DFT results

With LDA, we obtain for a neutral missing Ba atom (v_Ba) in barium titanium tin oxide (Ba₂TiSnO₆) (#225) (30 atoms/cell) a mean outward relaxation of the nearest neighbours around the defect of 0.049 Å and a maximum host-atom displacement Δr_max of 0.080 Å.